PdSiSe3 (C2/m)
functional: r2SCAN+rVV10 and r2SCAN
hole polaron mass: 1.3 m_e

MgIr2Si2 (I4/mmm)
functional: r2SCAN meta-GGA
field gradient Vzz (Ir): -33.6 ×10²¹ V/m²
field gradient's asymmetry (Ir): 0.00

Sc4Pd3Pt (R-3m)
functional: r2SCAN meta-GGA
field gradient Vzz (Pt): 1.53 ×10²¹ V/m²
field gradient's asymmetry (Pt): 0.00

SiC2N4(111)/AcBr3(10-10) stack
functional: r2SCAN+rVV10
work of separation: 0.44 J/m²

AlVO3 (P21/m)
functional: r2SCAN+SOC
magnetic anisotropy constant: 0.078 MJ/m³
magnetic anisotropy energy: 0.026 meV per magnetic atom

SrFeZnGa2 (P4/mmm)
functional: r2SCAN+SOC
orbital moments (spins along c, Fe): 0.037 μB
orbital moments (spins along a, Fe): 0.038 μB

YHfAu6 (Pmm2)
functional: r2SCAN meta-GGA
field gradient's asymmetry (Hf): 0.53

Ba4SrTe5 (R-3m)
functional: HSE06+SOC
undoped conductivity over relaxation time (c, 900 K): 2.6e-05 ×10¹⁸ per Ω m s

CoMn2SiO4 (Cm)
functional: r2SCAN+U
rms displacement along one axis at 0 K (Co): 0.048 Å
rms displacement along one axis at 0 K (Mn): 0.047 Å
rms displacement along one axis at 0 K (Si): 0.043 Å
rms displacement along one axis at 0 K (O): 0.059 Å

Al5P3Se3 (Pmm2)
functional: r2SCAN meta-GGA
rms displacement along one axis at 298 K (Al): 0.092 Å
rms displacement along one axis at 298 K (P): 0.085 Å
rms displacement along one axis at 298 K (Se): 0.099 Å

VWMnCo9 (R3m)
functional: r2SCAN+SOC
magnetic anisotropy constant: -2.06 MJ/m³
magnetic anisotropy energy: -0.16 meV per magnetic atom

YNi2IrB (P4/mmm)
functional: r2SCAN meta-GGA
field gradient Vzz (Ir): -26.2 ×10²¹ V/m²
field gradient's asymmetry (Ir): 0.00
quadrupole coupling size (Ir): 516 MHz
highest NQR line (Ir): 258 MHz

alpha-Al2O3, Cl replacing O complexed with La replacing Al
functional: PBE0
binding energy (positive if they attract) (Cl_O(+1) + La_Al(+1) → Cl_O–La_Al(+2)): 0.48 eV
binding energy (positive if they attract) (Cl_O(+1) + La_Al(0) → Cl_O–La_Al(+1)): 0.68 eV

BaW2TeO9 (P2_1), native O interstitial, at the defect's most favorable μ limit
functional: r2SCAN with HSE06 band edges
remark: further charges may be stable
formation energy with Fermi level in mid gap: 2.24 eV

Sr2MgPd4Sn3 (P-4m2)
functional: r2SCAN meta-GGA
shear modulus: 11.3 GPa
Young's modulus: 32.4 GPa
universal anisotropy index: 1.5

La3AsPO (P21/m)
functional: r2SCAN+rVV10
field gradient Vzz (As): 4.06 ×10²¹ V/m²
field gradient's asymmetry (As): 0.08
quadrupole coupling size (As): 30.6 MHz
highest NQR line (As): 15.3 MHz
field gradient Vzz (P): 1.21 ×10²¹ V/m²
field gradient's asymmetry (P): 0.68

BiAlO3(11-20)/Cu3TaS4(110) interface
functional: r2SCAN+rVV10 with HSE06 band edges
conduction offset (film less substrate): -1.02 eV

Ba3Nb2O2(PO4)4 (P-1), Ti replacing Nb, at the defect's most favorable μ limit
functional: r2SCAN with HSE06 band edges
formation energy with Fermi level in mid gap: 0.76 eV

Na2AuSb (Cmcm)
functional: r2SCAN+rVV10
quadrupole coupling size (Au): 535 MHz
highest NQR line (Au): 282 MHz

Ge2As2Se5 (P-3m1)
functional: HSE06+SOC
undoped carriers of each sign (300 K): 5.5e+13 per cm³

CaMoO3 (P-1)
functional: r2SCAN+U shifted to the HSE06 gap
refractive index at 589 nm: 2.41

Ca6Mg2N (Fm-3m)
functional: r2SCAN meta-GGA
field gradient Vzz (Ca): -3.25 ×10²¹ V/m²
field gradient's asymmetry (Ca): 0.00
quadrupole coupling size (Ca): 3.21 MHz
highest NQR line (Ca): 0.687 MHz
field gradient Vzz (Mg): 0.00 ×10²¹ V/m²
field gradient Vzz (N): 0.00 ×10²¹ V/m²

CoNi3 (I4/mmm)
functional: r2SCAN+SOC
magnetic anisotropy constant: 0.78 MJ/m³
magnetic anisotropy energy: 0.051 meV per magnetic atom
magnetic anisotropy field: 1.8 T
magnetic hardness parameter: 0.90
bound on the energy product: 239 kJ/m³

TiCo3Ir2Al2 (P-4m2)
functional: r2SCAN+SOC
orbital moments (spins along c, Ti): -0.013 μB
orbital moments (spins along c, Ir): 0.020 μB
orbital moments (spins along a, Ti): -0.013 μB

LaFe2Ga3 (Cmcm)
functional: r2SCAN+SOC
magnetic anisotropy constant: 0.51 MJ/m³
magnetic anisotropy energy: 0.17 meV per magnetic atom

1T'-MoTe2, n-type carriers
functional: r2SCAN+SOC
remark: The undoped crystal's own electrons and holes change the coefficient by 10 μV/K or more up to 10²⁰ per cm³ at 300 K, up to 10²¹ at 600 K and up to 10²¹ at 900 K, and the second set's often at heavier doping and lower temperature too. Those values hang on the overlap, and on giving electrons and holes the same relaxation time. r2SCAN can close a real gap
Seebeck coefficient at 900 K (doping 1e+18 per cm³): -4 μV/K
Seebeck coefficient at 900 K (doping 1e+19 per cm³): -4 μV/K

Nd2AuP3 (Pnma), Mössbauer signal from 197Au nuclei
functional: r2SCAN meta-GGA
quadrupole splitting (Au): 3.66 mm/s
field gradient Vzz (Au): 33.9 ×10²¹ V/m²
field gradient's asymmetry (Au): 0.32

Ge4SiS6 (Cc)
functional: HSE06+SOC
undoped conductivity over relaxation time (best conducting, 900 K): 2.1e-05 ×10¹⁸ per Ω m s
undoped conductivity over relaxation time (second, 900 K): 9.2e-06 ×10¹⁸ per Ω m s
undoped conductivity over relaxation time (third, 900 K): 7.6e-06 ×10¹⁸ per Ω m s

AuSb2S2 (P2_1/m)
functional: r2SCAN+rVV10
elastic constant (C22): 75.1 GPa

CoMnV4O12 (P1)
functional: r2SCAN+U
rms displacement along one axis at 298 K (Co): 0.089 Å
rms displacement along one axis at 298 K (Mn): 0.092 Å
rms displacement along one axis at 298 K (V): 0.091 Å
rms displacement along one axis at 298 K (O): 0.121 Å

La3OsO7 (Cmcm)
functional: r2SCAN meta-GGA
field gradient Vzz (Os): 18.6 ×10²¹ V/m²
field gradient's asymmetry (Os): 0.12
quadrupole coupling size (Os): 386 MHz
highest NQR line (Os): 193 MHz

RbTiO(PO4) (Pna21), Al on Ti's site, site 4a at 0.25 0.76 0.82, in the growth that favours it most
functional: r2SCAN with HSE06 band edges
formation energy with Fermi level in mid gap: 0.50 eV